According to r²SCAN+rVV10, monoclinic K₆I₃Br₂Cl (C2/m) has a mean Bader charge on potassium atoms of 0.83 e, a mean Bader charge on iodine atoms of -0.82 e, a mean Bader charge on bromine atoms of -0.84 e and a mean Bader charge on chlorine atoms of -0.87 e.
According to DFT-r2SCAN, TiMo3N4 (Pm-3m) has a mean Bader charge on titanium atoms of 1.83 e, a mean Bader charge on molybdenum atoms of 1.62 e and a mean Bader charge on nitrogen atoms of -1.67 e.
At the r²SCAN+rVV10 level, PtN2S2 (C2/m) shows a mean Bader charge on platinum atoms of 0.54 e, a mean Bader charge on nitrogen atoms of -0.01 e and a mean Bader charge on sulfur atoms of -0.26 e.
According to DFT-r2SCAN, tetragonal SmAlGe (I4₁md) has a mean Bader charge on samarium atoms of 1.38 e, a mean Bader charge on aluminum atoms of 1.04 e and a mean Bader charge on germanium atoms of -2.42 e.
According to DFT-r2SCAN, Cr2GeVS6 (R3) has a mean Bader charge on chromium atoms of 1.41 e, a mean Bader charge on germanium atoms of 1.35 e, a mean Bader charge on vanadium atoms of 1.43 e and a mean Bader charge on sulfur atoms of -0.93 e.
At the r²SCAN+rVV10 level, BaAu2SbAs (P21/m) shows a mean Bader charge on barium atoms of 1.34 e, a mean Bader charge on gold atoms of -0.60 e, a mean Bader charge on antimony atoms of 0.06 e and a mean Bader charge on arsenic atoms of -0.21 e.
At the DFT-r2SCAN level, rhombohedral Na₃Tl₃IrO₈ (R3̄m) shows a mean Bader charge on sodium atoms of 0.88 e, a mean Bader charge on thallium atoms of 1.43 e, a mean Bader charge on iridium atoms of 1.89 e and a mean Bader charge on oxygen atoms of -1.10 e.
At the DFT-r2SCAN level, Ta7Ir6 (R-3m) shows a mean Bader charge on tantalum atoms of 1.08 e and a mean Bader charge on iridium atoms of -1.26 e.
At the DFT-r2SCAN level, Am (Fm-3m) shows a mean Bader charge on americium atoms of 0.00 e.
At the r²SCAN+U level, triclinic FeZrF₆ (P1̄) shows a mean Bader charge on iron atoms of 1.65 e, a mean Bader charge on zirconium atoms of 2.90 e and a mean Bader charge on fluorine atoms of -0.76 e.
At the r²SCAN+rVV10 level, LiAc2USe6 (R3) shows a mean Bader charge on lithium atoms of 0.89 e, a mean Bader charge on actinium atoms of 2.06 e, a mean Bader charge on uranium atoms of 1.97 e and a mean Bader charge on selenium atoms of -1.16 e.
According to DFT-r2SCAN, tetragonal ScMgZr (P4/nmm) has a mean Bader charge on scandium atoms of 0.88 e, a mean Bader charge on magnesium atoms of 0.50 e and a mean Bader charge on zirconium atoms of -1.38 e.
According to DFT-r2SCAN, Ca2ZnO3 (Cmc21) has a mean Bader charge on calcium atoms of 1.53 e, a mean Bader charge on zinc atoms of 1.24 e and a mean Bader charge on oxygen atoms of -1.44 e.
At the DFT-r2SCAN level, tetragonal Li₂TlPS₄ (I4̄2m) shows a mean Bader charge on lithium atoms of 0.90 e, a mean Bader charge on thallium atoms of 0.62 e, a mean Bader charge on phosphorus atoms of 1.56 e and a mean Bader charge on sulfur atoms of -1.00 e.
According to DFT-r2SCAN, V2FeSi (Ama2) has a mean Bader charge on vanadium atoms of 0.70 e, a mean Bader charge on iron atoms of -0.36 e and a mean Bader charge on silicon atoms of -1.05 e.
According to DFT-r2SCAN, trigonal Ba₆AuP (P3̄1c) has a mean Bader charge on barium atoms of 0.72 e, a mean Bader charge on gold atoms of -2.28 e and a mean Bader charge on phosphorus atoms of -2.03 e.
According to r²SCAN+rVV10, rhombohedral ScTi₄Te₈ (R3̄m) has a mean Bader charge on scandium atoms of 1.64 e, a mean Bader charge on titanium atoms of 1.45 e and a mean Bader charge on tellurium atoms of -0.93 e.
According to DFT-r2SCAN, YScAg2 (P4/mmm) has a mean Bader charge on yttrium atoms of 1.58 e, a mean Bader charge on scandium atoms of 1.54 e and a mean Bader charge on silver atoms of -1.56 e.
According to r²SCAN+rVV10, rhombohedral CaLa₄Y₃Se₈ (R3̄m) has a mean Bader charge on calcium atoms of 1.42 e, a mean Bader charge on lanthanum atoms of 1.47 e, a mean Bader charge on yttrium atoms of 1.76 e and a mean Bader charge on selenium atoms of -1.57 e.
At the DFT-r2SCAN level, orthorhombic ZrMn₂BC (Cmcm) shows a mean Bader charge on zirconium atoms of 1.91 e, a mean Bader charge on manganese atoms of 0.45 e, a mean Bader charge on boron atoms of -1.09 e and a mean Bader charge on carbon atoms of -1.72 e.
At the DFT-r2SCAN level, monoclinic Y₃Cu₄Zn₂ (C2/m) shows a mean Bader charge on yttrium atoms of 1.68 e, a mean Bader charge on copper atoms of -0.92 e and a mean Bader charge on zinc atoms of -0.68 e.
At the DFT-r2SCAN level, cubic ScAuZn₂ (F4̄3m) shows a mean Bader charge on scandium atoms of 1.56 e, a mean Bader charge on gold atoms of -1.41 e and a mean Bader charge on zinc atoms of -0.08 e.
According to DFT-r2SCAN, Ba2InTeO6 (Fm-3m) has a mean Bader charge on barium atoms of 1.60 e, a mean Bader charge on indium atoms of 1.89 e, a mean Bader charge on tellurium atoms of 2.88 e and a mean Bader charge on oxygen atoms of -1.33 e.
At the r²SCAN+rVV10 level, monoclinic CaLa₂ZrAs₄ (P2/m) shows a mean Bader charge on calcium atoms of 1.40 e, a mean Bader charge on lanthanum atoms of 1.63 e, a mean Bader charge on zirconium atoms of 1.83 e and a mean Bader charge on arsenic atoms of -1.62 e.